Calculated properties

| Formula | System | Method | Remark | Nuclear quadrupole coupling constant C_Q of ¹⁷O [MHz] |
|---|---|---|---|---|
| non-crystalline InGaZnO4 formed by cooling at 270 kelvin per picosecond | O atom (bonded to 2 In, 1 Ga and 1 Zn; 3.19 Å from the defect) at an O vacancy holding one H (charge +1; as H on metal; the missing O was bonded to 2 In and 2 Zn; nearest metals Zn at 1.7 Å, Zn at 2.0 Å, In at 2.1 Å, In at 3.0 Å and In at 3.5 Å) | LAK on r2SCAN geometries | such values missed their lab check; a learned potential made the glass; the sign means little, as η is near 1 | -1.24 |